First-principles data

* tetragonal Zr8C4O (P-4m2): r²SCAN+rVV10 electronic density of states near the Fermi level (within about 0.4 eV) 0.474 states/eV per atom
* hexagonal intermetallic Ba3Sr2Al5Sn (P-6m2), neutral Ba antisite on the Sr site, 33-atom cell, from the pure elements: HSE (remark: doubtful: it includes the strain energy of another functional's geometry) E_form -0.1 eV
* Ga2SiTe (I-42d): r²SCAN (remark: doubtful) me* 0.17 m_e
* tetragonal yttrium scandium indium nitride YScIn2N4 (I-4m2): PET-OMAD-S (machine-learned potential) volume per atom 13 Å^3/atom